First-principles data

r²SCAN run on CaPd(BO3)2 in R-3 finished: rms displacement of Ca along c at 298 K = 0.074 Å, r.m.s. amplitude of thermal vibration of Ca transverse to the c-axis at T = 298 K = 0.082 Å, rms displacement of Pd along c at 298 K = 0.063 Å, r.m.s. amplitude of thermal vibration of Pd transverse to the c-axis at T = 298 K = 0.051 Å, rms displacement of B along c at 298 K = 0.079 Å, r.m.s. amplitude of thermal vibration of B transverse to the c-axis at T = 298 K = 0.066 Å
r²SCAN run on Ba3Nb16O23 in Cmmm finished: √⟨u_a²⟩ of O at 298 K = 0.070 Å, square root of the b-axis mean-square displacement of O at 298 K = 0.072 Å, rms displacement of O along c at 298 K = 0.072 Å
r2SCAN+rVV10 run on Cu2MgGeTe4 in I-42m finished: rms displacement of Te along c at 298 K = 0.112 Å, r.m.s. amplitude of thermal vibration of Te transverse to the c-axis at T = 298 K = 0.113 Å
r²SCAN run on Cu3VSeS3 in R3m finished: rms displacement of S along c at 298 K = 0.098 Å, r.m.s. amplitude of thermal vibration of S transverse to the c-axis at T = 298 K = 0.095 Å
r2SCAN+rVV10 run on Bi2Sn2Te5 in P-3m1 finished: rms displacement of Bi along c at 298 K = 0.136 Å, r.m.s. amplitude of thermal vibration of Bi transverse to the c-axis at T = 298 K = 0.109 Å, rms displacement of Sn along c at 298 K = 0.153 Å, r.m.s. amplitude of thermal vibration of Sn transverse to the c-axis at T = 298 K = 0.127 Å, rms displacement of Te along c at 298 K = 0.138 Å, r.m.s. amplitude of thermal vibration of Te transverse to the c-axis at T = 298 K = 0.108 Å
r²SCAN run on SrTiF6·2H2O in P2_1/c finished: √⟨u_a²⟩ of O at 298 K = 0.139 Å, square root of the b-axis mean-square displacement of O at 298 K = 0.150 Å, rms displacement of O along c at 298 K = 0.157 Å, √⟨u_a²⟩ of H at 298 K = 0.218 Å, square root of the b-axis mean-square displacement of H at 298 K = 0.221 Å, rms displacement of H along c at 298 K = 0.225 Å
r²SCAN run on BaGd2PdO5 in P4/mbm finished: rms displacement of O along c at 298 K = 0.087 Å, r.m.s. amplitude of thermal vibration of O transverse to the c-axis at T = 298 K = 0.094 Å
r2SCAN+U run on BaCo3(P2O7)2 in P21/c finished: √⟨u_a²⟩ of Ba at 298 K = 0.082 Å, square root of the b-axis mean-square displacement of Ba at 298 K = 0.107 Å, rms displacement of Ba along c at 298 K = 0.081 Å, √⟨u_a²⟩ of Co at 298 K = 0.077 Å, square root of the b-axis mean-square displacement of Co at 298 K = 0.089 Å, rms displacement of Co along c at 298 K = 0.075 Å
r²SCAN run on SrP2 in P2_1/c finished: √⟨u_a²⟩ of Sr at 298 K = 0.107 Å, square root of the b-axis mean-square displacement of Sr at 298 K = 0.117 Å, rms displacement of Sr along c at 298 K = 0.116 Å, √⟨u_a²⟩ of P at 298 K = 0.106 Å, square root of the b-axis mean-square displacement of P at 298 K = 0.113 Å, rms displacement of P along c at 298 K = 0.101 Å
r²SCAN run on BaF in Fddd finished: √⟨u_a²⟩ of Ba at 298 K = 0.139 Å, square root of the b-axis mean-square displacement of Ba at 298 K = 0.133 Å, rms displacement of Ba along c at 298 K = 0.130 Å, √⟨u_a²⟩ of F at 298 K = 0.143 Å, square root of the b-axis mean-square displacement of F at 298 K = 0.151 Å, rms displacement of F along c at 298 K = 0.141 Å
r2SCAN+U run on KBaMnO4 in Pnma finished: √⟨u_a²⟩ of Mn at 298 K = 0.089 Å, square root of the b-axis mean-square displacement of Mn at 298 K = 0.088 Å, rms displacement of Mn along c at 298 K = 0.085 Å, √⟨u_a²⟩ of O at 298 K = 0.124 Å, square root of the b-axis mean-square displacement of O at 298 K = 0.142 Å, rms displacement of O along c at 298 K = 0.131 Å
r2SCAN+U run on CaFe3O5 in Cmcm finished: √⟨u_a²⟩ of Ca at 298 K = 0.063 Å, square root of the b-axis mean-square displacement of Ca at 298 K = 0.079 Å, rms displacement of Ca along c at 298 K = 0.091 Å, √⟨u_a²⟩ of Fe at 298 K = 0.070 Å, square root of the b-axis mean-square displacement of Fe at 298 K = 0.071 Å, rms displacement of Fe along c at 298 K = 0.068 Å
r2SCAN+rVV10 run on CsPt2Se3 in R-3m finished: rms displacement of Cs along c at 298 K = 0.138 Å, r.m.s. amplitude of thermal vibration of Cs transverse to the c-axis at T = 298 K = 0.170 Å, rms displacement of Pt along c at 298 K = 0.140 Å, r.m.s. amplitude of thermal vibration of Pt transverse to the c-axis at T = 298 K = 0.087 Å, rms displacement of Se along c at 298 K = 0.142 Å, r.m.s. amplitude of thermal vibration of Se transverse to the c-axis at T = 298 K = 0.101 Å
r²SCAN run on RbAgO in I4/mmm finished: rms displacement of Rb along c at 298 K = 0.134 Å, r.m.s. amplitude of thermal vibration of Rb transverse to the c-axis at T = 298 K = 0.142 Å, rms displacement of Ag along c at 298 K = 0.142 Å, r.m.s. amplitude of thermal vibration of Ag transverse to the c-axis at T = 298 K = 0.125 Å, rms displacement of O along c at 298 K = 0.153 Å, r.m.s. amplitude of thermal vibration of O transverse to the c-axis at T = 298 K = 0.126 Å
r²SCAN run on Ba3MgIr2O9 in P-3m1 finished: rms displacement of O along c at 298 K = 0.082 Å, r.m.s. amplitude of thermal vibration of O transverse to the c-axis at T = 298 K = 0.082 Å
r²SCAN run on LaBO3 in Pnma finished: √⟨u_a²⟩ of La at 298 K = 0.073 Å, square root of the b-axis mean-square displacement of La at 298 K = 0.070 Å, rms displacement of La along c at 298 K = 0.069 Å, √⟨u_a²⟩ of B at 298 K = 0.079 Å, square root of the b-axis mean-square displacement of B at 298 K = 0.072 Å, rms displacement of B along c at 298 K = 0.076 Å
r²SCAN run on MgZn2WO6 in R3 finished: rms displacement of O along c at 298 K = 0.086 Å, r.m.s. amplitude of thermal vibration of O transverse to the c-axis at T = 298 K = 0.077 Å
r²SCAN run on ZnGa2GeN4 in I-42m finished: rms displacement of Zn along c at 298 K = 0.072 Å, r.m.s. amplitude of thermal vibration of Zn transverse to the c-axis at T = 298 K = 0.067 Å, rms displacement of Ga along c at 298 K = 0.060 Å, r.m.s. amplitude of thermal vibration of Ga transverse to the c-axis at T = 298 K = 0.059 Å, rms displacement of Ge along c at 298 K = 0.054 Å, r.m.s. amplitude of thermal vibration of Ge transverse to the c-axis at T = 298 K = 0.054 Å
r²SCAN run on Li6ZnO4 in P4_2/nmc finished: rms displacement of Li along c at 298 K = 0.097 Å, r.m.s. amplitude of thermal vibration of Li transverse to the c-axis at T = 298 K = 0.101 Å, rms displacement of Zn along c at 298 K = 0.085 Å, r.m.s. amplitude of thermal vibration of Zn transverse to the c-axis at T = 298 K = 0.071 Å, rms displacement of O along c at 298 K = 0.076 Å, r.m.s. amplitude of thermal vibration of O transverse to the c-axis at T = 298 K = 0.078 Å
r2SCAN+U run on SrMn2(PO4)2 in R-3 finished: rms displacement of Sr along c at 298 K = 0.097 Å, r.m.s. amplitude of thermal vibration of Sr transverse to the c-axis at T = 298 K = 0.124 Å, rms displacement of Mn along c at 298 K = 0.105 Å, r.m.s. amplitude of thermal vibration of Mn transverse to the c-axis at T = 298 K = 0.079 Å, rms displacement of P along c at 298 K = 0.081 Å, r.m.s. amplitude of thermal vibration of P transverse to the c-axis at T = 298 K = 0.068 Å
r²SCAN run on Gd2W3O12 in C2/c finished: √⟨u_a²⟩ of Gd at 298 K = 0.073 Å, square root of the b-axis mean-square displacement of Gd at 298 K = 0.074 Å, rms displacement of Gd along c at 298 K = 0.074 Å, √⟨u_a²⟩ of W at 298 K = 0.074 Å, square root of the b-axis mean-square displacement of W at 298 K = 0.079 Å, rms displacement of W along c at 298 K = 0.078 Å
r2SCAN+rVV10 run on Zn(NO3)2·2H2O in P21/c finished: √⟨u_a²⟩ of Zn at 298 K = 0.110 Å, square root of the b-axis mean-square displacement of Zn at 298 K = 0.112 Å, rms displacement of Zn along c at 298 K = 0.112 Å, √⟨u_a²⟩ of N at 298 K = 0.111 Å, square root of the b-axis mean-square displacement of N at 298 K = 0.113 Å, rms displacement of N along c at 298 K = 0.105 Å
r2SCAN+U run on inverse spinel CuFe2O4 in Imma finished: √⟨u_a²⟩ of Cu at 298 K = 0.066 Å, square root of the b-axis mean-square displacement of Cu at 298 K = 0.067 Å, rms displacement of Cu along c at 298 K = 0.086 Å, √⟨u_a²⟩ of Fe at 298 K = 0.067 Å, square root of the b-axis mean-square displacement of Fe at 298 K = 0.064 Å, rms displacement of Fe along c at 298 K = 0.072 Å
r²SCAN run on Ca2TiSnSi2O10 in P-1 finished: √⟨u_a²⟩ of Ca at 298 K = 0.091 Å, square root of the b-axis mean-square displacement of Ca at 298 K = 0.082 Å, rms displacement of Ca along c at 298 K = 0.174 Å, √⟨u_a²⟩ of Ti at 298 K = 0.069 Å, square root of the b-axis mean-square displacement of Ti at 298 K = 0.065 Å, rms displacement of Ti along c at 298 K = 0.059 Å